First-principles data

Within r2SCAN, ScPd₂Si₂ in I4/mmm, No. 139 is found to have a dNN(Si–Si) of 2.26 Å, a shortest Pd–Si distance of 2.43 Å and a shortest Sc–Si distance of 3.04 Å. Pt₃Sb in Cmmm, No. 65 was studied in r2SCAN, where its Im ε_inter at ħω = 3 eV equals 19 and its Im ε_inter at ħω = 5 eV equals 11.